First-principles data

compound, space group, case, functional, result
SnAgCo₂, No. 123, -, LDA, elastic stiffness c13 175.6 GPa; elastic stiffness c33 198.6 GPa; elastic stiffness c44 116.7 GPa; frequency of the highest optical mode at Γ in the computed cell 253.1 cm⁻¹; maximum site-projected spin moment 0.566 Bohr magnetons; magneto-crystalline anisotropy energy per atom (positive values indicate an easy axis) -0.109 meV/atom
tetragonal SiS₂, No. 122, -, optB88-vdW, calculated VBM–CBM gap 2.77 eV
GaInP₂, No. 156, 3/3 superlattice, MACE-MPA-0+D3(BJ) (machine-learned potential), Debye temperature derived from elastic moduli 320.4 K
Co₂ZrLaGe₂, No. 164, -, r2SCAN, density of electronic states g(E) within roughly 0.4 eV on either side of the Fermi level 0.621 states/eV per atom
PdCu4Au2, P-4m2, -, WC, density of electronic states g(E) within roughly 0.4 eV on either side of the Fermi level 0.313 states/eV per atom
YLuCr2O8, Pmma, 2 + 2 superlattice, r2SCAN, average volume per atom 13.0 A^3/atom
MnTa₅, No. 65, -, PBEsol, formation energy from the elements -0.02 eV per atom
AgPtRh, No. 10, 1/1 superlattice, BLYP, average volume per atom 16.7 A^3/atom
NiSi, Pmmn, -, MVS, density of electronic states g(E) within roughly 0.4 eV on either side of the Fermi level 0.261 states/eV per atom
W₃Mo₃Nb₂Ta₄, No. 166, 1/1 superlattice, HISS, average volume per atom 17.3 A^3/atom
MgCoNiIn, F-43m, -, r2SCAN, net magnetic moment μ 0.33 μB/atom
Cd₂Pd₃Ni₃, No. 164, 2/2 superlattice, HSE03, average volume per atom 14.9 A^3/atom